Computed values

1. Ni(tmeda) adsorbed on Si-terminated NiSi2(111) precovered with 15.6 Ni per nm², 1.15 nm² cell, tmeda: tetramethylethylenediamine: rev-vdW-DF2 d_min(Ni_ads-Ni_surf) 2.30 angstrom, shortest Ni–Si bond length between adsorbate and surface 2.62 angstrom, shortest N–Ni bond length between adsorbate and surface 2.22 angstrom, longest C-N bond length in the adsorbate 1.49 angstrom, C–C bond distance in the adsorbate 1.53 angstrom, internal Ni-N bond length of the adsorbate 1.98 angstrom